{"formula": "3C-SiC:Ga (F-43m, 0.926% of Si sites, [Ga] = 4.5×10²⁰ cm⁻³)", "case": "periodically repeated neutral dopants, lattice constants fixed at the undoped r2SCAN values, no SOC", "xc": "DFT (r2SCAN)", "remark": "the same calculation in HSE06 missed its lab check", "optical mass m_opt of the pristine host in the rigid-band approximation (RBA) at equivalent hole doping [m₀]": 0.682, "unscreened free-carrier plasma energy from rigid emptying of the undoped host's valence bands to the same hole concentration [eV]": 0.951}
{"formula": "Nb-doped 2H-MoS2 (P63/mmc) with 4.17% of Mo sites substituted (7.7×10²⁰ cm⁻³)", "case": "layered bulk crystal, periodic neutral dopants, pristine r2SCAN+rVV10 cell, no SOC", "xc": "TASK on r2SCAN+rVV10 geometries", "remark": "the same calculation in HSE06 missed its lab check", "optical mass m_opt of the pristine host in the rigid-band approximation (RBA) at equivalent hole doping [m₀]": 0.821, "unscreened free-carrier plasma energy from rigid emptying of the undoped host's valence bands to the same hole concentration [eV]": 1.14}
{"formula": "4H-SiC (P63mc) doped with arsenic to 1.0×10²¹ cm⁻³ (2.08% of the carbon sites)", "case": "neutral dopants periodically arranged on hexagonal sites (4 Si neighbors, symmetry 3m), undoped lattice constants from r2SCAN, SOC omitted", "xc": "DFT (r2SCAN)", "remark": "the same calculation in HSE06 missed its lab check; another form is close in energy, and other methods may prefer it", "rigid-band electron optical effective mass of the undoped host at equal carrier density [m₀]": 0.430, "unscreened intraband plasma energy ħω_p of the dopant-free host with the Fermi level rigidly shifted to the same electron density [eV]": 1.80}
{"formula": "4H-SiC (P63mc) with N on 1.56% of the C sites (7.6×10²⁰ cm⁻³)", "case": "periodic array of neutral dopants, site beside 4 Si (quasi-cubic), at the undoped r2SCAN lattice, site symmetry 3m, no spin-orbit coupling", "xc": "TASK on r2SCAN geometries", "remark": "the same calculation in HSE06 missed its lab check; another form is close in energy, and other methods may prefer it", "rigid-band electron optical effective mass of the undoped host at equal carrier density [m₀]": 0.407, "unscreened intraband plasma energy ħω_p of the dopant-free host with the Fermi level rigidly shifted to the same electron density [eV]": 1.60}
{"formula": "Si3Ge (space group P-4m2) in which Ga replaces 6.25% of the Ge atoms (7.5×10²⁰ cm⁻³)", "case": "ordered alloy phase, periodic dopants in the neutral charge state, undoped r2SCAN lattice vectors, spin-orbit effects omitted", "xc": "DFT (r2SCAN)", "remark": "the same calculation in HSE06 missed its lab check", "optical mass m_opt of the pristine host in the rigid-band approximation (RBA) at equivalent hole doping [m₀]": 0.344, "unscreened free-carrier plasma energy from rigid emptying of the undoped host's valence bands to the same hole concentration [eV]": 1.74}
{"formula": "As-doped 2H-WSe2 (P63/mmc) with 1.56% of Se sites substituted (5.0×10²⁰ cm⁻³)", "case": "layered bulk crystal, periodic neutral dopants, pristine r2SCAN+rVV10 cell, no SOC", "xc": "r2SCAN on r2SCAN+rVV10 geometries", "remark": "the same calculation in HSE06 missed its lab check", "optical mass m_opt of the pristine host in the rigid-band approximation (RBA) at equivalent hole doping [m₀]": 0.885, "unscreened free-carrier plasma energy from rigid emptying of the undoped host's valence bands to the same hole concentration [eV]": 0.886}
{"formula": "Si (Fd-3m) with Tl on 3.12% of the Si sites (1.5×10²¹ cm⁻³)", "case": "periodic array of neutral dopants, at the undoped r2SCAN lattice, no spin-orbit coupling", "xc": "TASK on r2SCAN geometries", "remark": "the same calculation in HSE06 missed its lab check", "optical mass m_opt of the pristine host in the rigid-band approximation (RBA) at equivalent hole doping [m₀]": 0.362, "unscreened free-carrier plasma energy from rigid emptying of the undoped host's valence bands to the same hole concentration [eV]": 2.43}
{"formula": "F-43m 3C-SiC with Bi impurities filling 3.12% of the C sites (N_Bi = 1.5×10²¹ cm⁻³)", "case": "periodically repeated neutral dopants, lattice constants fixed at the undoped r2SCAN values, no SOC", "xc": "DFT (r2SCAN)", "remark": "the same calculation in HSE06 missed its lab check", "rigid-band electron optical effective mass of the undoped host at equal carrier density [m₀]": 0.372, "unscreened intraband plasma energy ħω_p of the dopant-free host with the Fermi level rigidly shifted to the same electron density [eV]": 2.37}
{"formula": "3C-SiC:Bi (F-43m, 0.926% of Si sites, [Bi] = 4.5×10²⁰ cm⁻³)", "case": "periodically repeated neutral dopants, lattice constants fixed at the undoped r2SCAN values, no SOC", "xc": "DFT (r2SCAN)", "remark": "the same calculation in HSE06 missed its lab check", "rigid-band electron optical effective mass of the undoped host at equal carrier density [m₀]": 0.327, "unscreened intraband plasma energy ħω_p of the dopant-free host with the Fermi level rigidly shifted to the same electron density [eV]": 1.38}
{"formula": "Tl-doped SiGe (F-43m, 3.7×10²⁰ cm⁻³, 1.56% of Ge sites substituted)", "case": "ordered alloy phase, periodic dopants in the neutral charge state, undoped r2SCAN lattice vectors, spin-orbit effects omitted", "xc": "TASK on r2SCAN geometries", "remark": "the same calculation in HSE06 missed its lab check", "optical mass m_opt of the pristine host in the rigid-band approximation (RBA) at equivalent hole doping [m₀]": 0.273, "unscreened free-carrier plasma energy from rigid emptying of the undoped host's valence bands to the same hole concentration [eV]": 1.36}
{"formula": "Si3Ge (P-4m2) with P on 12.5% of the Ge sites (1.5×10²¹ cm⁻³)", "case": "ordered alloy, periodic array of neutral dopants, at the undoped r2SCAN lattice, no spin-orbit coupling", "xc": "DFT (r2SCAN)", "remark": "the same calculation in HSE06 missed its lab check; the sampled k-points may miss some valleys", "optical effective mass m*_opt of the dopant-free host with as many extra electrons and a uniform neutralizing background [m₀]": 0.461, "bare plasma energy of the jellium-doped host at the same electron density [eV]": 2.12}
{"formula": "Si:Al (Fd-3m, [Al] = 3.9×10²⁰ cm⁻³, 0.781% of Si sites)", "case": "periodically repeated neutral dopants, lattice constants fixed at the undoped r2SCAN values, no SOC", "xc": "LAK on r2SCAN geometries", "remark": "the same calculation in HSE06 missed its lab check", "optical mass m_opt of the pristine host in the rigid-band approximation (RBA) at equivalent hole doping [m₀]": 0.360, "unscreened free-carrier plasma energy from rigid emptying of the undoped host's valence bands to the same hole concentration [eV]": 1.22}
{"formula": "Cl-doped 2H-MoSe2 (P63/mmc) with 2.08% of Se sites substituted (6.7×10²⁰ cm⁻³)", "case": "layered bulk crystal, periodic neutral dopants, pristine r2SCAN+rVV10 cell, no SOC", "xc": "LAK on r2SCAN+rVV10 geometries", "remark": "the same calculation in HSE06 missed its lab check; the sampled k-points may miss some valleys", "optical effective mass m*_opt of the dopant-free host with as many extra electrons and a uniform neutralizing background [m₀]": 0.679, "bare plasma energy of the jellium-doped host at the same electron density [eV]": 1.17}
{"formula": "3C-SiC:P (F-43m, 0.926% of C sites, [P] = 4.5×10²⁰ cm⁻³)", "case": "periodically repeated neutral dopants, lattice constants fixed at the undoped r2SCAN values, no SOC", "xc": "TASK on r2SCAN geometries", "remark": "the same calculation in HSE06 missed its lab check", "rigid-band electron optical effective mass of the undoped host at equal carrier density [m₀]": 0.308, "unscreened intraband plasma energy ħω_p of the dopant-free host with the Fermi level rigidly shifted to the same electron density [eV]": 1.42}
{"formula": "3C-SiC (F-43m) with P on 3.12% of the Si sites (1.5×10²¹ cm⁻³)", "case": "periodic array of neutral dopants, at the undoped r2SCAN lattice, no spin-orbit coupling", "xc": "DFT (r2SCAN)", "remark": "the same calculation in HSE06 missed its lab check", "rigid-band electron optical effective mass of the undoped host at equal carrier density [m₀]": 0.372, "unscreened intraband plasma energy ħω_p of the dopant-free host with the Fermi level rigidly shifted to the same electron density [eV]": 2.37}
{"formula": "boron-doped Si3Ge (P-4m2) with [B_Ge] = 1.5×10²¹ cm⁻³ (12.5% of that sublattice)", "case": "ordered alloy phase, periodic dopants in the neutral charge state, undoped r2SCAN lattice vectors, spin-orbit effects omitted", "xc": "DFT (r2SCAN)", "remark": "the same calculation in HSE06 missed its lab check", "optical mass m_opt of the pristine host in the rigid-band approximation (RBA) at equivalent hole doping [m₀]": 0.373, "unscreened free-carrier plasma energy from rigid emptying of the undoped host's valence bands to the same hole concentration [eV]": 2.36}